Simulation summary

## SrZn2AgGa in I4mm, lattice fixed to that of SrZn2InGa
r2SCAN meta-GGA results
product of resistivity and electron mean free path along the c direction: 15.60 10⁻¹⁶ Ω m²

## ScHf3Nb2 in P-62m, lattice fixed to that of ScHf3Zr2
r2SCAN meta-GGA results
average nearest-neighbor distance ⟨dNN⟩: 3.135 Å
mean distance between the niobium site and the 12 closest atoms: 3.173 Å

## KHI2 in P6_3/mmc
r2SCAN+D3(BJ) results
static relative permittivity: 8.8

## Pt7Ni in Fm-3m, +1% biaxial strain parallel to (001)
WC results
density of electronic states g(E) within roughly 0.2 eV on either side of the Fermi level: 1.728 states/eV per atom
near-EF spin polarization: -26.74 %
maximum spin magnetic moment on a single atom: 0.949 Bohr magnetons

## Ag3LiS2 in R-3m
DFT (PBEsol) results
conduction-band effective mass: 0.39 m0

## Zr2N2O in I4/mmm
vdW-DF3-opt1 results
remark: doubtful
orientationally averaged effective hole mass (harmonic average): 0.748 m0

## KSrCO3F in P-6m2
DFT (PBEsol) results
remark: without LO-TO splitting
highest optical phonon frequency at Γ: 1434 1/cm

## AgGaSe2 in P-4m2
LAK results
ΔEf: -0.56 eV per atom
experiment: AgGaSe2 (I-42d): formation enthalpy -239.4 kJ/mol (298 K, EMF)